Computed values

BaPt4Zn6 (space group P-6m2); r2SCAN; ρλ figure of merit along the worst transport axis 25.6 ×10⁻¹⁶ Ω m²
La5Y3Se8 (space group R-3m); r2SCAN+rVV10; ρλ figure of merit along the worst transport axis 14.5 ×10⁻¹⁶ Ω m²